Pd1 Pt1 Si4 in P4/mmm, under 15 GPa pressure
functional: hybrid DFT (HSE06)
remark: without LO-TO splitting
highest zone-center phonon frequency: 478 cm⁻¹

ZrNiSi4 in R-3m
functional: WC
remark: doubtful: it includes the strain energy of another functional's geometry
formation energy: -0.46 eV per atom

Al1 F6 Ni1 in R-3
functional: PBEsol+SOC
density of states within about 0.2 eV of the Fermi level: 0.669 states/eV per atom
largest spin moment on one atom: 0.835 μB
largest orbital moment on one atom, in size: 0.051 μB

F6 Rh1 Sr1 in R-3
functional: AM05
density of states within about 0.2 eV of the Fermi level: 0.954 states/eV per atom
spin polarisation near the Fermi level: -98.05 %
largest spin moment on one atom: 0.692 μB